{"compound": "In2SnPb", "space_group": "I-4m2", "method": "DFT-LDA", "lowest zone-center optical phonon frequency (negative if imaginary) [cm^-1]": 56.07}
{"compound": "ordered BaAuAgSn₀.₅Ge₁.₅", "space_group": "C2, no. 5", "method": "DFT (r2SCAN)", "bulk modulus K [GPa]": 66}